DFT results

| crystal | space group | system | method | remark | result |
|---|---|---|---|---|---|
| In2O3 in the amorphous phase | - | 13 O atoms (those within 4 Å of the defect) at an O vacancy (charge +2; the missing O was bonded to 4 In; nearest metals In at 2.2 Å, In at 2.4 Å, In at 2.4 Å, In at 2.7 Å and In at 4.0 Å) | DFT-r2SCAN | not checked against measurements; a learned potential made the glass; without the cell's charged background, about 0.2 eV higher per unit of positive charge | mean initial-state ΔEB(O 1s) relative to the same atoms with no defect 0.13 eV |
| polar orthorhombic (Pca21) HfO2 with Si on 6.25% of the cation sites | - | film orientation (111), biaxial strain -2%, one Hf30Si2O64 SQS, switching path: uniform, polar ↔ spacer layer swap | DFT-PBEsol | the same calculation in r2SCAN+rVV10 missed its lab check; another path to the same state is lower; real films switch at far lower fields | intrinsic coercive field from the maximum slope of the switching path, forward 6.7 MV/cm; intrinsic coercive field from the maximum slope of the switching path, backward 6.5 MV/cm |
| orthorhombic TiSi2 | Cmcm | Ti-on-Si antisite defect (TiSi), 4c silicon site, first neighbor another silicon atom 2.38 Å away | RPBE + dilute-defect thermodynamics | not checked against measurements | effective energy of formation of the defect at low temperature, stoichiometric crystal 2.09 eV |
| reaction HCOOH* → HCO* + OH* on Ru(0001) precovered with 1.9 (EtCp) per nm² | - | cell cross-section 1.59 nm^2 | rev-vdW-DF2 | this method missed its lab check on clean surfaces' barriers; the clean surface's cell may differ in width | TS energy shift, covered minus clean surface, gas-referenced 0.07 eV |
| β-Si3N4(0001) surface terminated with 6.0 NH2 and 6.0 NH per nm² | - | band of the scissor of SiH2 bonded to I and N (one mode per cell) at the reacting site after the step N-H* + SiH2I2 → N-SiH2I* + HI, supercell cross-section 1.5 nm² | DFT-PBEsol | such values missed their lab check in r2SCAN+rVV10; the product may have lower forms | harmonic frequency 884 cm^-1 |
| cubic Ir | Fm-3m | stretched equally in all directions within (100), thickness unconstrained | DFT-r2SCAN | past the first instability in r2SCAN | in-plane Cauchy stress (σ1 + σ2)/2 under 14% biaxial strain 27.0 GPa |
| o-Hf0.5Zr0.5O2(100)/a-SiO2 heterostructure | - | Hf atom (bonded to 7 O at 2.06 to 2.46 Å; 2.0 Å from the defect's centre; 1.4 Å into the orthorhombic Hf0.5Zr0.5O2 from the interface) at an O vacancy (charge +2; 0.3 Å into the orthorhombic Hf0.5Zr0.5O2 from the interface) in a stack | DFT-HSE06 | one small model of the interface; the alloy is an ordered stand-in; includes a wider rearrangement of the stack; atoms move off their sites; the defect has rebonded away from its first site | IAO atomic charge of hafnium in the electronic ground state 1.59 e |
| diamond cubic Si | - | B–Zn complex (BSi–ZnSi), charge 0, spin 1/2, about Cs symmetry, nucleus: Si with 3 Si at 2.33 to 2.36 Å and 1 Zn at 2.34 Å, 4.02 Å from the atom with the most spin | DFT-HSE06 | the ground state is unsure; probably depends on the cell's size; rough, as it's sensitive to the k-mesh; the isotropic part lacks core polarization | ²⁹Si a_iso 16.1 MHz; ²⁹Si anisotropic hyperfine parameter b (with A∥ = a + 2b) -1.55 MHz |
| CO on fluorinated monoclinic ZrO2(-111) with 18.0 F/nm² | - | molecular adsorption, coverage 0.75 nm⁻² | r²SCAN+rVV10 | the surface is metastable, as it has a lower form | total Bader charge summed over the adsorbate atoms, net of nuclear charge 0.05 e; adsorption-induced change in vacuum level, ΔE_vac -0.22 eV |
| aqueous equilibrium [NbO(OH)4(H2O)]⁻ + C4H6O6 ⇌ [NbO(C4H4O6)(OH)2]⁻ + 3 H2O | - | ligand, in any protonation state: L-tartrate | DLPNO-CCSD(T)/CBS//B3LYP-D4 plus ωB97M-V/SMD solvation with no outer waters | not checked against measurements, and ωB97M-V/SMD's mean absolute error on binding constants is 8.1 log units | log K value for the reaction at 25 °C 14.9 |
| amorphous MoO3 with 4.1 OH per nm² (a model of molybdenum's native oxide) | - | reaction butanal → C4H7O* + H* (as an enolate), 1.46 nm² cell | optB88-vdW//r²SCAN+rVV10 | not checked against measurements; one patch of a glass that a learned potential made | energy of the adsorbed products relative to the separated reactants -0.69 eV |
| gaseous SiCl3OC(CH3)(CHC(CH3)(O)) | - | at 10 Pa with 100 Pa N2 as the bath gas | unimolecular rate theory on ωB97M-V//PBE0-D3(BJ) | this method missed its lab check on main-group rates; faster routes may be missing | log10 of the total unimolecular decomposition rate constant in s⁻¹ at 100 °C, one-step channels -28.4; log10 of the total unimolecular decomposition rate constant in s⁻¹ at 200 °C, one-step channels -19.1; log10 of the total unimolecular decomposition rate constant in s⁻¹ at 300 °C, one-step channels -13.1; log10 of the total unimolecular decomposition rate constant in s⁻¹ at 400 °C, one-step channels -8.7; temperature at which the total single-step unimolecular decomposition rate constant reaches 0.01 s⁻¹ 620 °C |
| reaction NiI* → Ni* + I* on Ni-terminated δ-Ni2Si(100) (axes b < a < c) | - | - | r²SCAN+rVV10//rev-vdW-DF2 | this method puts whole depositions too far uphill | surface reaction energy ΔE, each adsorbate in its own cell 0.28 eV |
| Si dangling bond with two Si and one O back bonds near the interface of Si(001) with a ZrO2/SiO2 stack | - | d = 0.5 Å into Si, interface 4: lower Si(001)/SiO2 | TASK | one site in one model; the same calculation in HSE06 failed its lab check | Hubbard U of the defect level, U_eff, with q = 0 as the middle charge state 0.98 eV |
| the gas-phase reaction ReO3Et → ReO3H + C2H4 | - | - | ωB97M-V//PBE0-D3(BJ) | not checked against measurements | enthalpy of activation at 298 K (one step) 263.6 kJ mol⁻¹; single-step barrier height in Gibbs free energy at 298 K and 1 bar 268 kJ mol⁻¹; single-step barrier height in Gibbs free energy at 500 K and 1 bar 271 kJ mol⁻¹; single-step barrier height in Gibbs free energy at 700 K and 1 bar 275 kJ mol⁻¹ |
| C2H4 on an initially clean (111) surface of CoSi2, topmost layers Si-Co-Si | - | molecular adsorption, coverage 0.91 nm⁻² | r²SCAN+rVV10 | distant slab atoms move, so it may depend on the cell's size | shortest adsorbate–surface C–Si distance 1.94 Å; largest change in d(C–C) from the free to the adsorbed molecule 0.226 Å; largest change in C–H bond distance upon adsorption 0.013 Å |
| gas-phase ligand exchange Rh(hfac)(CO)2 + Al(CH3)3 → Rh(CH3)(CO)2 + Al(hfac)(CH3)2 | - | hfac: hexafluoroacetylacetonate | ωB97X-D3(BJ) | - | Rh-C distance (new bond, first product) 2.04 Å; Mayer bond order of the first product's new rhodium–carbon bond 0.86; first product's Hirshfeld charge on rhodium 0.23 e; length of the newly formed Al–O bond in the second product 1.88 Å; Mayer bond order (MBO) of the newly formed Al–O bond in the second product 1.23; partial atomic charge of aluminum in the second product (Hirshfeld method) 0.52 e |
| interstitial H near the interface of amorphous Al2O3 on amorphous InGa3Zn2O8 | - | 2.6 Å into the amorphous Al2O3 from interface 1, bonded to 1 O at charge +1, bonded to 1 Al at charge -1 | DFT-HSE06 | one site in one model; shallow levels aren't counted | Fermi-level-independent charge state in the band gap of amorphous InGa3Zn2O8 1 e |
| elementary step AlI3* → AlI2* + I* on the Al-terminated (110) surface of γ-TiAl | - | - | harmonic transition-state theory on RPBE//rev-vdW-DF2 | it probably has a faster way to split; no saddle was found on the path; a reactant or product has no intact minimum | log10 kb (s⁻¹ per site, unit coverages) at 300 °C 11.8 |
| amorphous SiO2 surface bearing 4.1 OH groups per nm² | - | tetrakis(tert-butoxo)hafnium adsorbed on a full inhibitor layer of (dimethylamino)trimethylsilane (bound by SiMe3(NMe2) + H* → SiC3H9* + C2H7N; 2.8 per nm²), less one molecule per cell,, simulation cell cross-section 1.45 nm² | transition-state theory on ωB97M-V//r²SCAN+rVV10 | not checked against measurements; one patch of a glass that a learned potential made; the slab has a lower form; with estimated vibrations | Arrhenius desorption activation energy of the intact molecule at 250 °C 1.03 eV; lg(k_des/s⁻¹), molecular desorption, T = 150 °C 8.5; lg(k_des/s⁻¹), molecular desorption, T = 250 °C 10.9; lg(k_des/s⁻¹), molecular desorption, T = 350 °C 12.5 |
| the aqueous cleavage of the B-O bond of BF2-OSi(OH)3 (a cluster model of borosilicate glass) by HF with H3O⁺ | - | 3 further explicit waters, etchant at 1 mol/L, its parts already together, associative path | ωB97M-V/C-PCM//B3LYP-D4 | this method missed its lab check; rough, as its top isn't a saddle | activation free energy at 25 °C (largest rise from the reactants or any earlier minimum) 47.6 kJ mol⁻¹; log10 of the pseudo-first-order Eyring rate constant per bond in s⁻¹ at 25 °C and 1 mol/L preassociated etchant 4.5 |
| gas-phase electron-impact dissociative ionization AuCl + e⁻ → Cl⁺ + Au + 2e⁻ | - | - | CCSD(T)//ωB97X-D3(BJ) | not checked against measurements | thermochemical reaction threshold ΔE(0 K) 15.78 eV |
| Pd(111) with one Pd atom 4.5 Å below the surface replaced by Cl | - | - | rev-vdW-DF2 | - | Cl height above the topmost atoms of the clean surface -4.76 Å; off-site relaxation distance of chlorine 0.26 Å; Cl–Pd nearest-neighbour distance 2.59 Å; Bader charge on Cl -0.32 e; maximum host-atom displacement 0.05 Å |
| isolated neutral Ar–Zr atom pair | - | lowest state identified, spin-unrestricted SCF | scalar-relativistic r²SCAN | - | Nα − Nβ at R = 2.4 Å 4; Nα − Nβ at R = 2.6 Å 4; Nα − Nβ at R = 2.8 Å 4; Nα − Nβ at R = 3 Å 4 |